Simulation summary

rVV10 predicts that a two-dimensional crystal of GeGaSbSe [P3m1, trigonal] (layer count 1) (remark: doubtful) has a valence band maximum below the vacuum level of 5.2 eV. r²SCAN gives RbTlS(110) [C2/m, monoclinic] (16.8 Å thick layer) a valence band maximum below the vacuum level of 3.8 eV. DFT-LDA gives a (11-20) surface slab of TlCdInBr6 (approx. thickness 10 Å, I instead of the outermost Br) a valence band maximum below the vacuum level of 6.6 eV. EV93 gives a sheet of UB2O6 [C2/c] (2 layers) a valence band maximum below the vacuum level of 7.5 eV. GGA-PBEsol predicts that Al2Ge2O7(001) [C2/c, monoclinic] (9.1 Å thick layer) has a valence band maximum below the vacuum level of 8.0 eV. GGA-PBEsol gives the (001) surface of IrPTe [Pbca] (18.3 Å film) a valence band maximum below the vacuum level of 4.9 eV. r²SCAN gives Cd4SnS3Te2(11-20) [R3m, rhombohedral] (4.1 Å thick layer) a valence band maximum below the vacuum level of 5.6 eV. HSEsol predicts that the (11-20) surface of MgBe2P2 [P-3m1] (12.7 Å film) has a valence band maximum below the vacuum level of 5.1 eV. r²SCAN gives SrScAgTe3(001) [P21/m, monoclinic] (9.5 Å thick layer) a valence band maximum below the vacuum level of 5.3 eV. r²SCAN predicts that the (001) surface of RbPO3 [P21/c] (12.0 Å film) has a valence band maximum below the vacuum level of 6.5 eV. r²SCAN predicts that ordered PbSe0.8Te0.2(100) [Immm, orthorhombic] (8.7 Å thick layer) has a valence band maximum below the vacuum level of 4.6 eV. HSE predicts that ScIn3GaN5(11-20) [R3m, rhombohedral] (3.4 Å thick layer) has a valence band maximum below the vacuum level of 5.3 eV.